Simulation summary

Compound & Symmetry & System & Functional & Mean surface excess energy per unit area [J m-2] & Average of the principal surface stresses (mean of both faces, tension positive) [N/m] \\
\hline
Tb$_{3}$Cu$_{3}$Sb$_{4}$ (terbium copper antimonide) & I$\bar{4}$3d & (211) slab, top layer Sb, then Tb and, on the other side, top layer Cu, then Sb & r2SCAN & 1.15 & 1.0 \\
Ba$_{6}$Ag$_{2}$N (barium silver nitride) & P2$_{1}$/c & (010) slab, top layer Ba, then Ba & r2SCAN & 0.46 & 0.3 \\
Zr-Ni-Ga compound ZrNiGa$_{2}$ & I4mm & (101) slab, top layer Ga, then 3 Zr and, on the other side, top layer Ni, then 3 Ga & r2SCAN & 1.82 & 2.6 \\
La2MnPt3Si4 & P-4m2 & (001) surface, ending in half a plane of La over Pt, 2 Si, Pt, La and Si and, on the other side, ending in half a plane of La over Si & r2SCAN & 1.64 & 0.6 \\